DFT results

C1 N2 Ta1 Ti2 (Imm2)
functional: optPBE-vdW
calculated electronic band gap: 0.0 eV

Bi1 F6 K2 Rb1 (R3), +1% biaxial strain in the (11-20) plane
functional: r2SCAN
ΔE vs. the undeformed cell: 0.380 meV atom⁻¹
average in-plane normal stress (+ tensile, − compressive): 0.296 GPa

Al6 Ga1 P7 (R3m)
functional: PBEsol+D3(BJ)
heat of formation: -0.5 eV/atom

OII-HfO2, -2.4% biaxial strain in the (001) plane
functional: PBEsol
lowest optical phonon frequency at Γ (imaginary shown as negative): 85.86 cm⁻¹
mean electronic dielectric constant ε_∞: 5.776
static refractive index n(0) averaged over directions: 2.403
measured: unstrained HfO2 (phase not stated): electronic permittivity 4 (from refractive index squared), refractive index 2.08 (at 600 nm, 298 K)